First-principles data

According to HSE06, the BaPdIn (001) surface (C2/m, monoclinic) (5.7 Å thick film) has a calculated electronic band gap of 0.0 eV.
According to HISS, the Ta5W4 (110) surface (I4/mmm, tetragonal) (13.7 Å thick film) has a calculated electronic band gap of 0.0 eV.
At the HSE06 level, Mg6Cd2Zn4Te3S9 (Pm, monoclinic) shows a calculated electronic band gap of 1.4 eV.
At the TASK level, Ag4Cd2SnGeS8 (Pm, monoclinic) shows a calculated electronic band gap of 1.7 eV.
According to LDA, NiCoAl5 (P4/mmm, tetragonal) has a calculated electronic band gap of 0.0 eV.
According to HSE12s, the Ag2GeS2Se (100) surface (Cmc21, orthorhombic) (5.9 Å thick film) has a calculated electronic band gap of 2.6 eV.
At the HSE06 level, the MgCdTe2 (010) surface (Cm, monoclinic) (11.4 Å thick film) shows a calculated electronic band gap of 2.7 eV.
At the HSE06 level, the Ag2HgSiS3Se (010) surface (Cm, monoclinic) (3.9 Å thick film) shows a calculated electronic band gap of 1.6 eV.
At the r²SCAN+SOC level, the (100) surface of BaAg2SnS2Se2 (C2) (8.2 Å film) shows a calculated electronic band gap of 1.6 eV.
At the PBEsol+DMFT level, MnCo3 (R-3m, rhombohedral) shows a calculated electronic band gap of 0.0 eV.
At the HSE06 level, SrSeV2O8 (C2/m, monoclinic) shows a calculated electronic band gap of 2.7 eV.
According to MS-PBEl, Lu2NbVO8 (C2, monoclinic) has a calculated electronic band gap of 2.9 eV.
According to sX-LDA, the CsNa2Bi (10-11) surface (P-3m1, trigonal) (8.9 Å thick film) has a calculated electronic band gap of 0.2 eV.
At the PBEsol0 level, Sr4NbSb3O14 (Cm, monoclinic) shows a calculated electronic band gap of 3.1 eV.
According to HSE06, the ZnVO3 (001) surface (P-1, triclinic) (5.0 Å thick film) has a calculated electronic band gap of 3.1 eV.
At the LDA level, RbBeI3 (C2/m, monoclinic) shows a calculated electronic band gap of 3.5 eV.
According to HSE06+D3, a two-dimensional structure of H3CdSI3 (P1, triclinic) (layer count 2) has a calculated electronic band gap of 3.1 eV.
According to r2SCAN, the Ta2VMo3 (110) surface (P4/mmm, tetragonal) (8.9 Å thick film) has a calculated electronic band gap of 0.0 eV.
According to HSE06, the Ti4InSnC2 (11-20) surface (P-6m2, hexagonal) (4.7 Å thick film) has a calculated electronic band gap of 0.0 eV.
According to optPBE-vdW, the Ga4P3Sb (100) surface (I-42m, tetragonal) (14.0 Å thick film) has a calculated electronic band gap of 0.2 eV.
At the OFR2 level, Sr3MgCd3La (I4/mmm, tetragonal) shows a calculated electronic band gap of 0.0 eV.
Experimentally, BaTiO3 (P4mm) has a band gap of 3.3 eV (n-type). At the DD-r²SCANH level, rhombohedral BaTiO3 (R3m) shows a calculated electronic band gap of 4.7 eV.
At the HSE06 level, the (10-10) surface of LaPt2Ga (P63/mmc) (15.2 Å film) shows a calculated electronic band gap of 0.0 eV.
At the HSE06 level, V2TiO5 (Cmcm) shows a calculated electronic band gap of 1.8 eV.